First-principles data

reaction CNH* → NH* + C* on Al/Cu-terminated η2-CuAl(001) (axes b < c < a) / rev-vdW-DF2 (remark: the surface itself rearranges) / C-N bond length in the transition state (breaking bond) 2.31 angstrom / abs(ν$_{imag}$) at the TS, rigid slab 199 cm^-1 / net charge on the adsorbate at the saddle point (Bader partitioning) -2.93 e / zero-point vibrational energy correction to the forward reaction barrier -0.07 eV
the reaction CHCHN* → C2H2* + N* on Al-terminated NiAl(100) / rev-vdW-DF2 (remark: a much lower path may exist) / C-N bond length in the transition state (breaking bond) 1.81 angstrom / abs(ν$_{imag}$) at the TS, rigid slab 241 cm^-1 / net charge on the adsorbate at the saddle point (Bader partitioning) -3.52 e / zero-point vibrational energy correction to the forward reaction barrier -0.09 eV